AlGaIn2As4 (space group R3m, No. 160) / LDA / calculated energy band gap: 0.00 eV
InZn2LiSe4 (space group I-42m, No. 121) / PET-OMAD-S (machine-learned potential) / single-crystal elastic constant C44: 26.68 GPa / ν (Hill average): 0.310 / polycrystalline longitudinal sound velocity: 3.853 km/s / vt (polycrystal): 2.020 km/s / Debye temperature from elastic constants: 233.6 K